Simulation summary

According to optB88-vdW//rev-vdW-DF2, NH/Ir(211) (periodic surface cell of 1.09 square nanometres) (remark: at best metastable in rev-vdW-DF2) has a mean formation energy per adsorbate (12.8 per nm², against NH3(g) and H2(g)) of 0.54 eV. According to optB88-vdW//rev-vdW-DF2, CHC* on Si-terminated tetragonal MoSi2(112) (periodic surface cell of 1.24 square nanometres) (remark: not checked against measurements; the surface itself rearranges; at best metastable in rev-vdW-DF2; a forced packing, past saturation; may be far too high, as forms that rebuild the surface were set aside) has a mean formation energy per adsorbate (14.5 per nm², against CH4(g) and H2(g)) of 4.08 eV. At the RPBE//rev-vdW-DF2 level, a layer of adsorbed CN on the Al-terminated γ-TiAl(110) slab (periodic surface cell of 1.37 square nanometres) (remark: not checked against measurements; the surface itself rearranges; lies above a mixture of thinner and denser layers in rev-vdW-DF2; may be far too high, as forms that rebuild the surface were set aside) shows a mean formation energy per adsorbate (11.7 per nm², against CH4(g), NH3(g) and H2(g)) of 2.35 eV. At the RPBE//rev-vdW-DF2 level, an adlayer of EtCp on Si-terminated CoSi2(111) (1.49 nm² cell) (remark: not checked against measurements) shows a mean formation energy per adsorbate (0.7 per nm², against CH4(g) and H2(g)) of 8.40 eV, a mean formation energy per adsorbate (1.3 per nm², against CH4(g) and H2(g)) of 8.50 eV, a mean formation energy per adsorbate (2.0 per nm², against CH4(g) and H2(g)) of 8.57 eV, a mean formation energy per adsorbate (2.7 per nm², against CH4(g) and H2(g)) of 8.73 eV, a mean formation energy per adsorbate (4.0 per nm², against CH4(g) and H2(g)) of 8.84 eV and a mean formation energy per adsorbate (4.7 per nm², against CH4(g) and H2(g)) of 9.22 eV. At the optB88-vdW//rev-vdW-DF2 level, an adlayer of atomic C on Si-terminated MnP-type RhSi(011) (axes b < a < c) (1.58 nm² cell) (remark: not checked against measurements; the surface itself rearranges) shows a mean formation energy per adsorbate (10.1 per nm², against CH4(g) and H2(g)) of 2.93 eV. At the r2SCAN+rVV10//rev-vdW-DF2 level, a layer of atomic oxygen adsorbed on silicon-terminated C49-TiSi2(021) (cell axes ordered a < c < b) (periodic surface cell of 1.36 square nanometres) (remark: not checked against measurements; lies above a mixture of thinner and denser layers in rev-vdW-DF2) shows a mean formation energy per adsorbate (5.9 per nm², against O2(g)) of -3.79 eV and a mean formation energy per adsorbate (7.4 per nm², against O2(g)) of -3.74 eV. According to optB88-vdW//rev-vdW-DF2, layer of Si adatoms on the (0001) surface of Co (periodic surface cell of 0.85 square nanometres) (remark: not checked against measurements) has a mean formation energy per adsorbate (1.2 per nm², against SiH4(g) and H2(g)) of -0.50 eV, a mean formation energy per adsorbate (11.8 per nm², against SiH4(g) and H2(g)) of -0.77 eV, a mean formation energy per adsorbate (14.1 per nm², against SiH4(g) and H2(g)) of -0.68 eV and a mean formation energy per adsorbate (18.8 per nm², against SiH4(g) and H2(g)) of -0.28 eV. At the r2SCAN+rVV10//rev-vdW-DF2 level, a layer of adsorbed SiH on Ni/Si-terminated NiSi(010) (lattice parameters b < a < c) (periodic surface cell of 1.16 square nanometres) (remark: not checked against measurements; lies above a mixture of thinner and denser layers in rev-vdW-DF2) shows a mean formation energy per adsorbate (3.5 per nm², against SiH4(g) and H2(g)) of -1.05 eV, a mean formation energy per adsorbate (8.7 per nm², against SiH4(g) and H2(g)) of -0.78 eV and a mean formation energy per adsorbate (10.4 per nm², against SiH4(g) and H2(g)) of -0.65 eV. At the optB88-vdW//rev-vdW-DF2 level, an adlayer of acac on Si-terminated PtSi(011) (axes b < a < c) (1.58 nm² cell, acac: acetylacetonate) (remark: not checked against measurements; lies above a mixture of thinner and denser layers in rev-vdW-DF2) shows a mean formation energy per adsorbate (3.2 per nm², against CH4(g), H2O(g) and H2(g)) of 3.45 eV. At the RPBE//rev-vdW-DF2 level, an adlayer of NH2 on Mo(321) (1.11 nm² cell) shows a mean formation energy per adsorbate (0.9 per nm², against NH3(g) and H2(g)) of -1.31 eV, a mean formation energy per adsorbate (3.6 per nm², against NH3(g) and H2(g)) of -1.22 eV, a mean formation energy per adsorbate (5.4 per nm², against NH3(g) and H2(g)) of -1.05 eV, a mean formation energy per adsorbate (7.2 per nm², against NH3(g) and H2(g)) of -0.91 eV, a mean formation energy per adsorbate (9.0 per nm², against NH3(g) and H2(g)) of -0.74 eV and a mean formation energy per adsorbate (10.8 per nm², against NH3(g) and H2(g)) of -0.53 eV. According to RPBE//rev-vdW-DF2, an adlayer of atomic P on Al/Rh-terminated RhAl(110) (1.01 nm² cell) (remark: not checked against measurements) has a mean formation energy per adsorbate (1.0 per nm², against PH3(g) and H2(g)) of -0.51 eV, a mean formation energy per adsorbate (4.0 per nm², against PH3(g) and H2(g)) of -0.59 eV, a mean formation energy per adsorbate (5.9 per nm², against PH3(g) and H2(g)) of -0.50 eV, a mean formation energy per adsorbate (7.9 per nm², against PH3(g) and H2(g)) of -0.48 eV, a mean formation energy per adsorbate (9.9 per nm², against PH3(g) and H2(g)) of -0.37 eV and a mean formation energy per adsorbate (11.9 per nm², against PH3(g) and H2(g)) of -0.32 eV. At the r2SCAN+rVV10//rev-vdW-DF2 level, an adlayer of NH2 on Ru(10-15) (1.35 nm² cell) (remark: a forced packing, past saturation) shows a mean formation energy per adsorbate (16.2 per nm², against NH3(g) and H2(g)) of 0.03 eV. At the r2SCAN+rVV10//rev-vdW-DF2 level, layer of N adatoms on the (111) surface of Ni (periodic surface cell of 0.85 square nanometres) (remark: not checked against measurements; the surface itself rearranges) shows a mean formation energy per adsorbate (9.4 per nm², against N2(g)) of -0.09 eV. According to r2SCAN+rVV10//rev-vdW-DF2, an adlayer of atomic C on Ru/Si-terminated CsCl-type RuSi(110) (0.97 nm² cell) (remark: not checked against measurements; the surface itself rearranges) has a mean formation energy per adsorbate (5.1 per nm², against CH4(g) and H2(g)) of 2.66 eV and a mean formation energy per adsorbate (13.4 per nm², against CH4(g) and H2(g)) of 2.87 eV. At the RPBE//rev-vdW-DF2 level, an atomic chlorine overlayer on ZrSi2(021) (Si termination, c < a < b) (periodic surface cell of 0.92 square nanometres) (remark: not checked against measurements; the surface itself rearranges) shows a mean formation energy per adsorbate (8.7 per nm², against Cl2(g)) of -1.65 eV. At the RPBE//rev-vdW-DF2 level, atomic Al adsorbed on Al/Ir-terminated IrAl(110) (periodic surface cell of 1.02 square nanometres) (remark: not checked against measurements) shows a mean formation energy per adsorbate (1.0 per nm², against Al(s)) of -0.67 eV, a mean formation energy per adsorbate (3.9 per nm², against Al(s)) of -0.56 eV, a mean formation energy per adsorbate (9.8 per nm², against Al(s)) of -0.42 eV, a mean formation energy per adsorbate (11.7 per nm², against Al(s)) of -0.40 eV, a mean formation energy per adsorbate (13.7 per nm², against Al(s)) of -0.36 eV and a mean formation energy per adsorbate (15.6 per nm², against Al(s)) of -0.33 eV.